[r2SCAN meta-GGA] Ni7Cu2 in C2/m, on the lattice of Pd7Cu2: mean distance to the nearest neighbour = 2.618 Å, mean distance from the Ni site to its 12 nearest neighbours = 2.707 Å
[DFT (PBEsol)] Al1 As2 Ga2 P1 in Imm2, -3% biaxial strain in the (010) plane, other dimensions held: mean distance to the nearest neighbour = 2.360 Å, shortest distance from P to its first shell of neighbours = 2.329 Å, longest distance from P to its first shell of neighbours = 2.346 Å
[rVV10] AsSeI in P-1, on the lattice of AsSI: mean distance to the nearest neighbour = 2.707 Å, mean distance from the Se site to its 2 nearest neighbours = 2.586 Å
[DFT (PBEsol)] As5P, sheet, +1.5% biaxial strain in its plane: mean distance to the nearest neighbour = 2.419 Å, height between the outermost atoms = 2.570 Å, shortest distance from As to its first shell of neighbours = 2.338 Å, longest distance from As to its first shell of neighbours = 2.511 Å
[r2SCAN meta-GGA] Sr3CaCd4O8 in Pm, on the lattice of Sr3CaZn4O8: mean distance to the nearest neighbour = 2.252 Å, mean distance from the Cd site to its 4 nearest neighbours = 2.199 Å
[HSE06 hybrid DFT] Hg3MgS4 in Amm2, +1.2% shear strain between [001] and [010]: mean distance to the nearest neighbour = 2.513 Å, shortest distance from Hg to its first shell of neighbours = 2.549 Å, longest distance from Hg to its first shell of neighbours = 2.572 Å
[r2SCAN+D3(BJ)] Ge1 S2 Sn1 Te2 in P-3m1, on the lattice of HfSnS2Te2: mean distance to the nearest neighbour = 2.696 Å, mean distance from the Ge site to its 6 nearest neighbours = 2.778 Å
[r2SCAN meta-GGA] MoPdNi2Ge2 in P4mm, +3.6% shear strain between [110] and [001]: mean distance to the nearest neighbour = 2.417 Å, shortest distance from Ge to its first shell of neighbours = 2.364 Å, longest distance from Ge to its first shell of neighbours = 2.652 Å
[r2SCAN meta-GGA] Mn4 Nb1 Ti3 in Pmmm, +6.75% shear strain between [010] and [100]: mean distance to the nearest neighbour = 2.506 Å, shortest distance from Mn to its first shell of neighbours = 2.506 Å, longest distance from Mn to its first shell of neighbours = 2.671 Å
[HSE06 hybrid DFT] Rb2PbSe2 in Ibam, on the lattice of Rb2PbTe2: mean distance to the nearest neighbour = 3.316 Å, mean distance from the Se site to its 2 nearest neighbours = 3.021 Å
[rev-vdW-DF2] C1 Ge1 in Imm2, on the lattice of SiC: mean distance to the nearest neighbour = 1.727 Å, mean distance from the Ge site to its first shell of neighbours = 1.794 Å
[r2SCAN meta-GGA] Cu4Al2InBS8 in C2, +1% biaxial strain in the (001) plane, other dimensions held: mean distance to the nearest neighbour = 2.194 Å, shortest distance from Cu to its first shell of neighbours = 2.279 Å, longest distance from Cu to its first shell of neighbours = 2.427 Å
[r2SCAN meta-GGA] Pt6 Ti1 Y1 in P4/mmm, +2.25% shear strain between [110] and [001]: mean distance to the nearest neighbour = 2.752 Å, shortest distance from Y to its first shell of neighbours = 2.838 Å, longest distance from Y to its first shell of neighbours = 2.954 Å
[DFT (PBEsol)] Fe3Co3Ni2 in P4mm, on the lattice of Fe3Co3Pt2: mean distance to the nearest neighbour = 2.491 Å, mean distance from the Ni site to its first shell of neighbours = 2.643 Å
[r2SCAN meta-GGA] TiV2NiSi2 in R-3m, -4.5% biaxial strain in the (0001) plane, other dimensions held: mean distance to the nearest neighbour = 2.371 Å, shortest distance from Ti to its first shell of neighbours = 2.536 Å, longest distance from Ti to its first shell of neighbours = 2.831 Å
[r2SCAN meta-GGA] Ag4 Al3 La1 in R-3m, on the lattice of LaPd4Al3: mean distance to the nearest neighbour = 2.632 Å, mean distance from the Ag site to its first shell of neighbours = 2.782 Å